Calculated properties

Crystal & Symmetry & System & Theory & Remark & Result \\
\hline
second transition state in the aqueous oxidation of the Si-C bond of Si(OSiH3)2(OH)-CH3 (a cluster model of a low-k organosilicate) by HO2⁻ & - & 3 further explicit waters, etchant at 1 mol/L, multistep oxidation; at this point: C-O forms, Si-C breaks, O-O breaks and H transfer & B3LYP-D4/C-PCM & - & d(Si–C) for the bond to the leaving group 2.084 angstrom; imag. freq. (abs. value) 551 cm⁻¹ \\
third reaction intermediate for water-induced, NH3-promoted rupture of the Si-N bond in a Si(NHSiH3)(NH2)2-NHSiH3 cluster representing silicon nitride, in aqueous solution & - & 3 further explicit waters, etchant at 1 mol/L, associative path; at this point: adduct & ωB97M-V/SMD//B3LYP-D4 & - & WBI(Si–N_leaving) 0.39; q_IAO(central Si) 1.71 e; leaving N atom charge (IAO) -0.95 e; Si–O Wiberg index for the newly created bond 0.92 \\
dangling orbital on indium coordinated by two As and one O in the vicinity of the interface that Al2O3 forms with the In-terminated (001) surface of InAs & - & 0.7 Å into the InAs from interface 2, the lower cation-terminated (001) face of InAs against Al2O3, total charge 0, reaction: In• + NH3 → In-NH2 + H & r²SCAN + transition-state theory with a kT/h prefactor & one path at one site in one model; the released atom ends up bonded, not free; more than one step, with one saddle converged; a carrier stays in the bands, so the reacting atoms have another charge; not checked against measurements & log10 of the ZPE-corrected forward rate constant in s⁻¹ at 125 °C -12.6; log10 of the ZPE-corrected forward rate constant in s⁻¹ at 400 °C -1.9; log10(k_reverse [s⁻¹]) at 125 °C, incl. ZPE 0.2; log10(k_reverse [s⁻¹]) at 400 °C, incl. ZPE 5.7 \\
HfZrO4 & Pc & Ga on Hf's site next to a vacancy of O, polar orthorhombic phase, Hf and Zr in alternate (001) planes, charge +2, spin 1/2, on the O site with 2 Hf and 1 Zr at a mean 2.11 Å, about C1 symmetry, nucleus: O with 1 Ga at 1.93 Å and 2 Zr at 2.12 to 2.25 Å, 2.64 Å from the atom with the most spin & DFT-HSE06 & - & p-orbital spin population in the atom's PAW sphere 0.035 electrons \\
HfO2 (polar orthorhombic Pca2₁) doped with Al on 12.5% of the cation sublattice and charge-balanced by vacancies on 3.12% of O sites & - & film constrained in plane to the (111) net of the polar phase, biaxially strained by -2%, own lowest-energy orientation, alloy modeled by one Hf28Al4O62 SQS & DFT-PBEsol & not checked against measurements; a more distorted form of the stress-free polar phase is lower & energy relative to the polar o-phase (Pca2_1) film 0.0 meV per formula unit \\
w-AlN & - & scandium–vacancy defect pair (Sc_Al–V_Al), charge 0, spin 3/2, about Cs symmetry, nucleus: Al with 4 N at 1.87 to 1.89 Å, 1.87 Å from the atom with the most spin, mean of 2 alike, the higher in isotropic coupling's size of 2 such & DD-PBE0 on HSE06 geometries & - & net unpaired spin inside the atomic Voronoi polyhedron -0.001 electrons \\
amorphous phase of In-Ga-Zn-O with 1:1:2 cation stoichiometry & - & O atom (bonded to 2 In and 2 Zn; to 2 In and 1 Zn without the defect; 3.96 Å from the defect) at an O vacancy holding two H (charge +2; as one H on metal and a hydroxyl; the missing O was bonded to 2 In and 2 Zn; nearest metals Zn at 1.9 Å, In at 2.2 Å, In at 2.5 Å, Zn at 2.6 Å and Ga at 3.3 Å) & LAK on r²SCAN geometries & such values missed their lab check; a learned potential made the glass & ¹⁷O QCC (C_Q) 1.86 MHz \\
rock-salt SrO with 4 Ba for Sr in 16 formula units & - & one quasi-random cell, stress-free & r²SCAN+rVV10 & not checked against measurements & excess energy relative to 0.75 rock-salt SrO and 0.25 rock-salt BaO 44.7 meV per formula unit \\
diamond(111) fully terminated by H, one H per top-layer C atom & - & ordered monolayer of the alkene C20H40 (C-H* + R-CH=CH2 → C-CH2CH2R*, R = octadecyl), 4.56 molecules per square nanometre, with 1 in the computational cell & rev-vdW-DF2 & not checked against measurements & energy change per molecule on reaction of the gas with the uncoated surface (negative if energy is released) -1.84 eV; reaction energy per unit area relative to the uncoated surface and gas-phase molecules (negative = favorable) -8.4 eV/nm² \\
Al3Sc & Pm-3m & Hf randomly substituted for Sc, 12.0 defects per 100 lattice sites, i.e. 48% of the Sc sublattice, static lattice, directionally averaged & r²SCAN + Kubo-Greenwood on PBEsol geometries & the extrapolation to zero broadening is over 20% unsure & ρ0 8.4 uOhm cm; residual resistivity per unit defect concentration 0.70 μΩ cm per % of sites \\
Mg-doped rock-salt CaO (1 Mg replacing Ca in 16 formula units) & - & stress-free, space group Im-3m, pseudocubic axes a ≤ b ≤ c & DFT (LDA) & the same calculation in PBEsol on the r2SCAN+rVV10 structure missed its lab check & optical dielectric constant along the a axis 3.86; ε∞ (E ∥ b) 3.86; ε^∞_cc 3.86 \\
Ga3≡N• dangling bond near the SiO2/polar Al0.25Ga0.75N interfaces & - & 0.9 Å into the Al0.25Ga0.75N from interface 2, the N face, (000-1), of Al0.25Ga0.75N against SiO2, total charge 0, reaction: N-H → bare N + H on a nearby anion & HISS & one path at one site in one model; not checked against measurements & forward barrier height 1.31 eV; backward barrier 0.48 eV; ΔE_rxn 0.83 eV \\
bare anatase TiO2(101) & - & N atom (in C4H12HfN2; bonded to 2 C and Hf) of the adsorbed product of the step Hf(NMe2)3* → Hf(NMe2)2* + NMe2* (earlier: Hf(NMe2)4 dissociates at its bond to NMe2), coverage 0.86 per nm² & HSE06 ΔSCF on r²SCAN+rVV10 geometries & its lab check passed, but had no case like this; the product may have lower forms & EB(N 1s) (adsorbate-free surface E_vac = 0, calibrated to one experimental line) 402.99 eV \\
amorphous phase of In-Ga-Zn-O with 1:2:1 cation stoichiometry & - & Ga atom (bonded to 5 O at 1.84 to 1.94 Å), defect-free quenched configuration #6 & r²SCAN with semicore states & such values missed their lab check; a learned potential made the glass & C_Q (e²qQ/h) of ⁷¹Ga 8.6 MHz \\
β-phase Ga2O3 (010) facet with a hydroxyl layer of 5.8 terminally bound and 5.8 bridge-bonded OH per nm² & - & surface O atom (bonded to H and Ga, and to Al of the adsorbate; 0.2 Å below the adsorbate-free surface's top heavy atom; one of 2 alike) beside the adsorbed product of the step O-H* + AlMe2(OiPr) → O-AlMe(OiPr)* + CH4, θ = 0.73 nm⁻² & r²SCAN ΔSCF on r²SCAN+rVV10 geometries & its lab check passed, but had no case like this; the product may have lower forms & EB(O 1s) (adsorbate-free surface E_vac = 0, calibrated to one experimental line) 537.14 eV; XPS chemical shift of O 1s from the substrate component 1.41 eV; O 1s BE shift from the substrate line (initial-state part only) 0.34 eV; final-state contribution to the O 1s core-level shift relative to the substrate peak 1.07 eV \\
HI* → H* + I* on PF3-precovered Ir(111) (2.9 PF3/nm²) & - & 1.03 nm² of surface per periodic cell & r²SCAN+rVV10//rev-vdW-DF2 & the same calculation in rev-vdW-DF2 missed its lab check on clean surfaces' barriers; any barrier to entering the layer is left out; the saddle is mainly another motion than the bond's breaking & transition-state energy relative to the gas-phase reactant -0.81 eV \\
Al diffusion along the coincidence interface of Rh(111) with N-terminated TiN(111) & - & matched at 16:13 surface cells, rotated by 13.9°, TiN strained by -0.4% and -0.4% & RPBE & the same calculation in r2SCAN missed its lab check; an idealized interface & vacancy-mediated migration barrier of substitutional Al on Rh sites along [-101], as an Al–vacancy pair 1.38 eV; vacancy-mediated migration barrier of substitutional Al on Rh sites along [1-21], as an Al–vacancy pair 1.38 eV \\
GaAs (110) surface, otherwise clean & - & reaction H* + H* → H2(g) (recombinative desorption) at two bonded surface atoms (Ga-H and N-H), cell cross-section 1.35 nm² parallel to the surface & transition-state theory on HSE06-D3(BJ)//r²SCAN+rVV10 & r2SCAN+rVV10 missed its lab check on barriers & base-10 logarithm of the barrier-crossing rate constant in s⁻¹ at 400 °C -1.1; base-10 logarithm of the barrier-crossing rate constant in s⁻¹ at 550 °C 1.5; base-10 logarithm of the barrier-crossing rate constant in s⁻¹ at 700 °C 3.4 \\
thermal ALD of NiAl on Al/Ni-terminated NiAl(110) from Ni(dmap)2, then Al(CH3)3, then H2 & - & doses: 10 Pa for 2 s then 100 Pa for 10 s then 100 Pa for 10 s, with 5 s purges, dmap: 1-dimethylamino-2-propoxide & a mean-field microkinetic model on optB88-vdW//rev-vdW-DF2 (worse than guessing on published processes) & this model missed its lab check; growth from the precursor alone may be false; the model has no sink for the precursor's carbon, so any that stays limits growth; saturation is unsure, as dense layers rebuild the surface; self-limited growth, off the film's composition, with solid Al2O3 favoured; the amount may depend on the film's assumed reach; growth that counts as self-limited may still rise with the dose; the cycles swing, perhaps falsely, and their mean is taken & net Al growth per cycle at 400 °C 13 atoms/nm²; net Ni growth per cycle at 400 °C 8.0 atoms/nm² \\
H2(ads) → 2 H(ads) on Al-terminated Al3Ti(110), Cl precoverage 11.4 nm⁻² & - & 1.4 nm² of surface per periodic cell & harmonic transition-state theory on r²SCAN+rVV10//rev-vdW-DF2 & the same calculation in rev-vdW-DF2 missed its lab check on clean surfaces' barriers; the surface itself rearranges; an adsorbed state may be short-lived; the layer has a lower arrangement that the search missed; the barrier may be far too high, as the path may not begin at the reactant's lowest pose; may include a further rebuilding of the surface; a lower path may have been missed; DFT didn't follow the whole path & log10 k_fwd (s⁻¹) at 200 °C 3.6; log10 k_fwd (s⁻¹) at 300 °C 4.6; log10 k_fwd (s⁻¹) at 400 °C 5.4 \\
reaction Ni(iPr-dad)2* → Ni(CH3CH(CH3)NCHCHNC(CH3)CH3)(iPr-dad)* + H* on Ni/Si-terminated NiSi(111) precovered with 3.9 CH3 per nm² & - & 1.54 nm² cell, iPr-dad: 1,4-diisopropyl-1,4-diazabutadiene & r²SCAN+rVV10//rev-vdW-DF2 & the same calculation in rev-vdW-DF2 missed its lab check on clean surfaces' barriers & barrier height from the adsorbed reactant to the transition state 0.21 eV \\
hydroxylated α-cristobalite SiO2(101) (single silanols, 4.9 OH/nm²) & - & band of the O-H stretch of weakly hydrogen-bonded OH bonded to Si (2 modes per cell) at the reacting site after the step O-HfCl3* + O → O-HfOCl2* + Cl (earlier: HfCl4 binds at O-H and loses Cl as HCl), cell covering 1.6 square nanometres & r²SCAN+rVV10 & the product may have lower forms & mean bond length ⟨r⟩ of the stretching bonds 0.965 angstrom; interatomic force constant along the bond axis, from the Cartesian Hessian 48.7 eV/Å²; H···O hydrogen-bond length 2.52 angstrom \\
NbC & Fm-3m & Sb on C's site & DFT-r2SCAN & - & QTAIM atomic charge q(Sb) -0.70 e; μ(Sb) 0 μ_B; V_rel 20.4 Å³; shortest antimony-niobium distance 2.54 angstrom; shortest antimony-carbon distance 3.19 angstrom \\
InGaZnO4 glass & - & reaction In-O + H2 → In-H + H-O of one molecule with one In-O bond, one scissile bond of 2.09 Å picked for a low-energy TS, attacked In centre bearing 5 O, departing O bearing 1 Zn and 2 In at 93° and 132° to the scissile bond & r²SCAN+rVV10 & a learned potential made the glass; other bonds change too; reducing the cations instead may be far more favourable; includes a lasting rearrangement of the glass & ΔZPE‡ relative to the separated gas molecule and glass host 0.11 eV; ZPE(products) − ZPE(free reactant molecule) − ZPE(empty glass) 0.20 eV \\
Al(N(CH3)2)Cl2 adsorbed on Al/Cu-terminated θ-CuAl2(101) & - & - & r²SCAN+rVV10//rev-vdW-DF2 & the same calculation in rev-vdW-DF2 missed its lab check & chemisorption or physisorption energy (negative if bound) -2.41 eV; E_f [Al(s)/CH4(g)/NH3(g)/HCl(g)/H2(g) references] -2.78 eV \\
CHCHCHCHCO* + O* -> CCHCHCHCO* + OH* on Pt (111) & - & - & rev-vdW-DF2 & not checked against measurements & reaction energy with each species adsorbed separately -0.02 eV \\
the gas-phase abstraction Nb(N(CH3)2)5 + H → Nb(CH3NCH2)(N(CH3)2)4 + H2 & - & - & ωB97X-D3(BJ) & - & entropy of reaction at 298 K and 1 bar 48.7 J/(mol K); ΔZPE_rxn -9.7 kJ/mol \\
reaction Co(tmeda)Cl2* + O* → Co(CH3N(CH3)CH2CHN(CH3)CH3)Cl2* + OH* on Co(0001) & - & tmeda: tetramethylethylenediamine & rev-vdW-DF2 & the barrier may be far too high, as the path may not begin at the reactant's lowest pose; further bonds break past the saddle & dTS(C-H), breaking bond 1.75 angstrom; H-O separation at the saddle point for the nascent bond 1.07 angstrom; transition-state imaginary-mode wavenumber with immobile slab atoms, sign dropped 587 cm⁻¹; Bader charge on the adsorbate in the transition state (net) -1.18 e; zero-point energy correction to the forward activation energy -0.26 eV \\
bixbyite Sc2O3 & - & fluorine–vacancy defect pair (F_O–V_O), charge -1, atom: F with 4 Sc at 2.14 to 2.55 Å and 4 O at 2.67 to 2.76 Å, part of the defect & DFT-r2SCAN & leaves out electrons in basins with no nucleus & ground-state q_Bader(F) -0.84 e \\
zinc-blende InP & F-43m & bismuth on the indium site (Bi_In), M_tot = 0 μ_B at q = +2, M_tot = 1 μ_B at q = +1 & DFT-r2SCAN & from an extrapolated curve; such barriers missed their lab check, and real ones can be far lower & classical barrier to electron trapping by the defect in charge state +2, from configuration-coordinate curves 0.79 eV \\
gas-phase ion-pair formation e⁻ + BBr₃(py) → BBr₂(py)⁺ + Br⁻ + e⁻ & - & py: pyridine & CCSD(T)//ωB97X-D3(BJ) & not checked against measurements & minimum energy thermochemically required for the reaction at 0 K 5.81 eV \\
(001) face of bare monoclinic ZrO2 & - & ordered monolayer of the sulfonic acid C6H6O3S (R-SO3H → RSO3* + H*, R = phenyl, H* on a surface anion), 3.73 molecules per square nanometre, with 1 in the computational cell & rev-vdW-DF2 & includes a rearrangement of the surface & average number of bonds formed with the substrate 2 per molecule; mean O_ads–Zr_surf bond length 2.35 angstrom \\